| crystal | symmetry | case | experiment | theory | remark | computed bandgap energy [eV] |
|---|---|---|---|---|---|---|
| monoclinic Ag$_{2}$CsKS$_{4}$Zr | P2, no. 3 | (010) plane strained biaxially by +2.4% | - | mTASK | - | 3.3 |
| monoclinic LiNa$_{2}$S$_{3}$SbSe | Cm, no. 8 | - | - | GW (G₀W₀@r²SCAN) | - | 3.4 |
| rhombohedral OSSc$_{2}$ | R$\bar{3}$m, no. 166 | - | - | DFT (LDA) | - | 0.0 |
| Ta2GaC | R3m | - | - | vdW-DF2 | - | 0.0 |
| cubic AlMoNiW | F$\bar{4}$3m, no. 216 | in the unit cell of TaMoNiAl | - | DFT (PBEsol) | - | 0.0 |
| tetragonal ErFTe | P4/nmm, no. 129 | - | - | DFT (r2SCAN) | - | 0.0 |
| rhombohedral BHfNNb | R3m, no. 160 | in the unit cell of HfNbCN | - | HSE12 | - | 0.0 |
| orthorhombic ClLiO$_{2}$ | Cmcm, no. 63 | - | - | BEEF-vdW | - | 2.7 |
| orthorhombic Al$_{2}$B$_{2}$InN$_{5}$ | Imm2, no. 44 | -1.5% [001] uniaxial strain | - | hybrid DFT (HSE06) | - | 3.5 |
| tetragonal O$_{8}$Sb$_{2}$ScY | I$\bar{4}$m2, no. 119 | - | - | hybrid DFT (HSE06) | - | 4.3 |
| cubic CaH$_{6}$IrK | F$\bar{4}$3m, no. 216 | - | - | hybrid DFT (HSE06) | - | 4.6 |
| tetragonal AsCo$_{2}$LaSi | I4mm, no. 107 | - | - | DFT (LDA) | - | 0.0 |
| tetragonal LaPt$_{2}$ScZn | I$\bar{4}$m2, no. 119 | in the unit cell of SrScPt$_{2}$Zn | - | DFT (r2SCAN) | - | 0.0 |
| tetragonal Ca$_{8}$GeP$_{2}$Sn | I4/mmm, no. 139 | at 2 GPa | - | hybrid DFT (HSE06) | - | 0.0 |
| tetragonal BaK$_{2}$MgP$_{2}$ | P$\bar{4}$m2, no. 115 | - | - | hybrid DFT (HSE06) | - | 1.1 |
| rhombohedral Mg$_{2}$SeTe | R$\bar{3}$m, no. 166 | +1% [1$\bar{1}$00] uniaxial strain | - | DFT (LDA) | - | 0.3 |
| trigonal Be$_{6}$OS$_{5}$ | P31m, no. 157 | under biaxial strain of +1.6% in the (0001) plane, other dimensions fixed | - | DD-r²SCANH | - | 5.3 |
| tetragonal Rh$_{3}$Sc$_{2}$Ti | P4/mmm, no. 123 | - | - | hybrid DFT (HSE06) | - | 0.0 |
| MgY3C | Pm-3m | +3% uniaxial strain along [110], other dimensions held | - | DFT (LDA) | - | 0.0 |
| tetragonal HfScSnZn | P4mm, no. 99 | - | - | hybrid DFT (HSE06) | - | 0.0 |
| Au2GeSSe2 | Cmc21 | - | - | DFT (r2SCAN) | - | 1.1 |
| rhombohedral Mg$_{4}$SSe$_{3}$ | R3m, no. 160 | - | - | r²SCAN0+SOC | - | 4.6 |
| tetragonal Sr$_{2}$GeO$_{4}$ (strontium orthogermanate) | I4/mmm, no. 139 | - | - | RS-DDH+SOC | - | 5.5 |
| hexagonal H$_{6}$Na$_{5}$Rb | P$\bar{6}$2m, no. 189 | - | - | DFT (LDA) | - | 1.9 |
| h-BN | P63/mmc | at 4 GPa | BN (hexagonal, P63/mmc) at ambient pressure: band gap = 6.4 eV (approximate) | DD-RSH-CAM | - | 6.4 |
| cubic AlBaHfIr | F$\bar{4}$3m, no. 216 | - | - | DFT (PBEsol) | doubtful: the gap is so narrow that the bands may be crossed or inverted | 0.1 |
| tetragonal RuTi$_{2}$Zn | P4/mmm, no. 123 | - | - | vdW-DF3-opt1 | - | 0.0 |
| orthorhombic LuO$_{3}$ | Cmcm, no. 63 | (001) plane strained biaxially by +2% | - | AM05 | - | 0.0 |
| InGaAl2N4 | P-42m | +0.8% biaxial strain in the (110) plane | - | WC | - | 1.7 |
| hexagonal AgCu$_{3}$Nb$_{2}$ | P$\bar{6}$m2, no. 187 | - | - | hybrid DFT (HSE06) | - | 0.0 |
| tetragonal Ag$_{2}$BeO$_{4}$Pb | I$\bar{4}$, no. 82 | - | - | rSCAN | - | 0.0 |
| RbCdAs | P4/nmm | on the lattice of KCdAs | - | DFT (LDA) | - | 0.2 |